tetragonal Ga3AuY (I4mm); r²SCAN; average atomic basin volume of yttrium from Bader analysis: 16.6 Å3; average atomic basin volume of gold from Bader analysis: 26.2 Å3; average atomic basin volume of gallium from Bader analysis: 17.6 Å3
rhombohedral LuTlTe2 (R-3m); r2SCAN+rVV10; electron band mass: 0.47 m0
monoclinic WK2F7 (C2/c); r2SCAN+U; hole effective density of states (Nv) at 300 K: 1.2e+21 per cm³; VB1–VB2 splitting in the spin channel of the VBM: 0.00 eV; absolute VBM↑–VBM↓ separation: 2.99 eV
C10H6CuN6O8 (P-1); r2SCAN+rVV10; Cu 3d orbital occupancy per atom: 9.2; Cu 3d-band center vs. VBM (occupied states): -2.15 eV; C 2p orbital occupancy per atom: 2.4; C 2p-band center vs. VBM (occupied states): -5.83 eV; O 2p orbital occupancy per atom: 4.5; O 2p-band center vs. VBM (occupied states): -4.10 eV
tetragonal TiZr2HfO (P4/mmm); r²SCAN; shortest Ti–O bond length: 2.06 Å; shortest Zr–O bond length: 2.30 Å; shortest Hf–Zr bond length: 3.08 Å
monoclinic K2SbCl5 (P21/c); r2SCAN+rVV10; effective mass of conduction electrons along a direction inclined 9° to the reciprocal lattice vector a*: 1.1 m0; m_e*[010]: 2.1 m0; effective electron mass at 9° to the c direction: 5.8 m0
monoclinic NbAlSrO5 (C2/c); r²SCAN; elastic constant C46: 22.2 GPa
monoclinic Sr2BiCmO6 (P21/c); r2SCAN shifted to the HSE06 gap; calculated absorption onset relative to the band gap: 0.37 eV; direct absorption edge (α = 10 μm⁻¹): 2.97 eV; α at 589 nm (direct transitions only): 0.00 per μm; ideal solar cell efficiency η (thickness L = 0.5 μm, direct absorption): 6.1 %
orthorhombic Ni4MnLa (Cmmm); r²SCAN (remark: metallic, and in good metals electrons carry most of the heat); B/G: 2.41; longitudinal wave speed c_L: 4.97 km s⁻¹; transverse elastic wave velocity v_t: 2.57 km s⁻¹; mean sound speed: 2.88 km s⁻¹; θ_Debye: 349 K; glass limit of κ_lat: 0.93 W m-1 K-1
monoclinic SmLaNI2Br (C2/m); HSE06 (remark: 4f levels left out); calculated minimum direct band gap: 2.60 eV; calculated electronic band gap E_g with SOC included: 2.28 eV; calculated smallest same-k valence-to-conduction gap with SOC: 2.42 eV
rhombohedral Sn2Mg2Ca2Ba (R-3m); r²SCAN; Re(ε) at 633 nm: 14; imaginary part of the dielectric constant at a wavelength of 633 nm: 20
orthorhombic Sn4Cu4Sr3 (Immm), 119Sn nuclear gamma resonance (NGR) spectrum; r²SCAN; average isomer shift relative to CaSnO3 or SnO2: 1.86 mm/s